Calculated properties

When CrF<sub>3</sub> (chromium trifluoride) (#62) is calculated with r2SCAN+U, the weak magnetisation μ0M is 36.6 mT.